DFT results

| crystal | symmetry | system | method | theoretical smallest direct gap [eV] |
|---|---|---|---|---|
| ordered ZnS₀.₅Te₀.₅ | R3m | (0001) plane strained biaxially by +0.8% | HSE06@PBE | 1.152 |